Calculations on ZnSc₂O₄ (Fd3̄m, No. 227) with r2SCAN yield an elongation of the Wulff shape of 1, an ECS flatness of 1, a Wulff area ratio A_{hkl}/A_total for the dominant form of 45 %, an average surface energy γ_avg of the Wulff particle of 1.38 J m⁻², an energy of formation of a 5 nm nanocrystal of -3.052 eV per atom and a Wadell sphericity of the Wulff polyhedron of 0.94.